{"compound": "K2PaNpSe4", "space_group": "P2/m, monoclinic", "method": "r²SCAN+rVV10", "Pa 6d PDOS at EF (states/eV/Pa atom)": 0.41, "Pa 5f PDOS at EF (states/eV/Pa atom)": 1.19, "Np 6d PDOS at EF (states/eV/Np atom)": 0.42, "Np 5f PDOS at EF (states/eV/Np atom)": 0.25, "Se 4p PDOS at EF (states/eV/Se atom)": 0.041}
{"compound": "Ti6CoRh", "space_group": "I4/mmm, tetragonal", "method": "r²SCAN+SOC", "orbital moment per Rh atom (M ∥ c) [μ_B]": 0.012, "orbital moment per Rh atom (M ∥ a) [μ_B]": 0.008}
{"compound": "In0.1875Al0.8125N/In0.1875Ga0.8125N on GaN(10−10)", "method": "HSE06+SOC", "remark": "this method failed a lab check: barrier for holes", "valence band offset (In0.1875Al0.8125N relative to In0.1875Ga0.8125N) [eV]": -0.539}
{"compound": "CrAs2F", "space_group": "P-1", "method": "DFT (r2SCAN)", "net magnetic moment μ [Bohr magnetons per atom]": 0.0}
{"compound": "V3PtC", "space_group": "R-3m, rhombohedral", "method": "DFT (r2SCAN)", "ΔE_hull [meV/atom]": 65, "cohesive energy of the solid [eV per atom]": 6.01, "density of states at the Fermi level [per eV per atom]": 0.35, "unrenormalised electronic heat capacity coefficient [mJ/(mol K²)]": 4.15, "calculated density [g/cm3]": 9.60, "E_form (SOC) [eV per atom]": -0.549}
{"compound": "BaRuOF4", "space_group": "Pbcm, orthorhombic", "method": "DFT (r2SCAN)", "rms displacement u_rms of O along [100] at T = 298 K [Å]": 0.104, "rms vibrational amplitude of O in the b direction at 298 K [Å]": 0.104, "u_rms,∥c(O, 298 K) [Å]": 0.086, "rms displacement u_rms of F along [100] at T = 298 K [Å]": 0.127, "rms vibrational amplitude of F in the b direction at 298 K [Å]": 0.112, "u_rms,∥c(F, 298 K) [Å]": 0.121}
{"compound": "Sr6Y2Ga4O15", "space_group": "C2, monoclinic", "system": "Eu substitutional on Y, growth conditions giving the lowest defect formation energy", "method": "r²SCAN with HSE06 band edges", "energy of formation for net charge 0 with the electron chemical potential at the VBM [eV]": 0.11}
{"compound": "a-Sb21Se79", "method": "r²SCAN with HSE06's shift", "calculated optical band gap (Tauc) [eV]": 1.425, "real part of the refractive index at 1550 nm": 2.864}
{"compound": "Ti5NbMn6", "space_group": "Immm", "method": "r²SCAN+SOC", "magneto-crystalline anisotropy energy density K_MCA [MJ/m³]": 0.0010, "MCA energy [meV per magnetic atom]": 0.0002}
{"compound": "CdIrTeO6", "space_group": "P-31c, trigonal", "method": "DFT (r2SCAN)", "calculated electronic band gap Eg with SOC included [eV]": 0.31}
{"compound": "Pd9Au2Zn", "space_group": "P4/mmm", "method": "DFT (r2SCAN)", "electric field gradient (EFG) Vzz at gold nuclei [×10²¹ V/m²]": 0.57, "(Vxx − Vyy)/Vzz at the Au site": 0.00, "Au quadrupolar coupling magnitude [MHz]": 7.49, "highest nuclear quadrupole resonance frequency of gold [MHz]": 3.74}
{"compound": "ZrCrFe", "space_group": "C2/m", "method": "r²SCAN+SOC", "magneto-crystalline anisotropy energy density K_MCA [MJ/m³]": 0.33, "MCA energy [meV per magnetic atom]": 0.048, "μ₀H_a [T]": 1.9, "magnetic hardness parameter √(K/(μ₀M_s²))": 1.44, "upper bound on (BH)_max [kJ/m³]": 40}